First-principles data

Within DFT (PBEsol), WGe (P-6m2, no. 187) is found to have a lowest optical phonon at the zone centre (negative if imaginary) of 219.9 cm⁻¹.
Within DFT (PBE), YGa2N3 (P3m1, no. 156) is found to have a lowest optical phonon at the zone centre (negative if imaginary) of 66.60 cm⁻¹, a mean electronic relative permittivity of 7.231 and a long-wavelength refractive index (mean over directions) of 2.689.
Within DFT (PBE), a two-dimensional (2D) nanosheet of SnSe (+2.4% biaxial strain in its plane) is found to have a lowest optical phonon at the zone centre (negative if imaginary) of 47.86 cm⁻¹.
Mg6S3Se2Te (P4/mmm, no. 123) was studied in SevenNet-l3i5 (machine-learned potential), where its lowest optical phonon at the zone centre (negative if imaginary) equals -89.38 cm⁻¹.
Within CHGNet 0.3.0 (machine-learned potential), double perovskite MgPb2TeO6 (Fm-3m, no. 225) is found to have a lowest optical phonon at the zone centre (negative if imaginary) of -163.1 cm⁻¹.
Within DFT (PBE), MgH2 (P42/mnm) (at 16 GPa) is found to have a lowest optical phonon at the zone centre (negative if imaginary) of -304.9 cm⁻¹.
Within PET-OMat-S (machine-learned potential), SrCaTiFeO6 (F-43m) is found to have a lowest optical phonon at the zone centre (negative if imaginary) of -149.8 cm⁻¹.
Within SevenNet-0 (machine-learned potential), Ruddlesden-Popper Sr2HfO4 (I4/mmm) is found to have a lowest optical phonon at the zone centre (negative if imaginary) of 46.37 cm⁻¹.
NaBiTi2O6 (P4mm, no. 99) was studied in MACE-MPA-0 (machine-learned potential), where its lowest optical phonon at the zone centre (negative if imaginary) equals 88.05 cm⁻¹.
Within rigid-ion Morse (force field), ilmenite-type ZnSnO3 (R-3, no. 148) (+2% biaxial strain in the (0001) plane) is found to have a lowest optical phonon at the zone centre (negative if imaginary) of 114.0 cm⁻¹.
A sheet of WO2 was studied in DFT (PBEsol), where its lowest optical phonon at the zone centre (negative if imaginary) equals 490.4 cm⁻¹.
Within DFT (PBEsol), SnCdS2 (P4/mmm, no. 123) (+3% uniaxial strain along [100]) is found to have a lowest optical phonon at the zone centre (negative if imaginary) of 48.67 cm⁻¹.
SnSi3Ge4 (P-43m, no. 215) was studied in DFT-LDA, where its lowest optical phonon at the zone centre (negative if imaginary) equals 67.33 cm⁻¹.
Within PBE+D3(BJ), S (P3121, no. 152) (+2.4% biaxial strain in the (11-20) plane) is found to have a lowest optical phonon at the zone centre (negative if imaginary) of 121.9 cm⁻¹.
Al2AsBi (P3m1) (on the lattice of Al2AsSb) was studied in PET-OMat-S (machine-learned potential), where its lowest optical phonon at the zone centre (negative if imaginary) equals 42.71 cm⁻¹.
YAl7N8 (P4/mmm, no. 123) was studied in PET-OMat-S (machine-learned potential), where its lowest optical phonon at the zone centre (negative if imaginary) equals -246.8 cm⁻¹.
Within DFT (PBE), tetragonal KNbO3 (-2.4% biaxial strain in the (001) plane) is found to have a lowest optical phonon at the zone centre (negative if imaginary) of 132.0 cm⁻¹, a mean electronic relative permittivity of 4.422, a long-wavelength refractive index (mean over directions) of 2.103 and a birefringence (extraordinary less ordinary index) of -0.397. As measured, unstrained KNbO3 (Amm2) has an electronic permittivity of 4.69. As measured, unstrained KNbO3 (amorphous) has a refractive index of 2.119 (barrier layer amorphised by He ion implantation, waveguide mode profiling). As measured, unstrained KNbO3 (orthorhombic, Amm2) has a size of the birefringence of 0.1789 (single crystal, at 532 nm).
Within optB88-vdW, MoRuSi (F-43m, no. 216) is found to have a lowest optical phonon at the zone centre (negative if imaginary) of 224.3 cm⁻¹.
Within PET-MAD-S 1.6 (machine-learned potential), HgZnS2 (P3m1, no. 156) is found to have a lowest optical phonon at the zone centre (negative if imaginary) of 37.72 cm⁻¹.
Within DFT (PBEsol), SnSi3O8 (Cmmm, no. 65) (+2.4% uniaxial strain along [100]) is found to have a lowest optical phonon at the zone centre (negative if imaginary) of 183.9 cm⁻¹, a mean electronic relative permittivity of 3.765 and a long-wavelength refractive index (mean over directions) of 1.940.
CuAu-ordered InGaSb2 (+1.2% uniaxial strain along [100]) was studied in DFT (PBEsol), where its lowest optical phonon at the zone centre (negative if imaginary) equals 41.88 cm⁻¹.
YCuTi2O6 (Pmn21, no. 31) was studied in SevenNet-0 (machine-learned potential), where its lowest optical phonon at the zone centre (negative if imaginary) equals 52.03 cm⁻¹.
Within DFT (PBEsol), a two-dimensional (2D) nanosheet of GaTe (+3% uniaxial strain in its plane, at right angles to a shortest lattice vector, other dimensions held) is found to have a lowest optical phonon at the zone centre (negative if imaginary) of 42.54 cm⁻¹.
beta-InSe (P63/mmc, no. 194) was studied in DFT-LDA, where its lowest optical phonon at the zone centre (negative if imaginary) equals 17.92 cm⁻¹.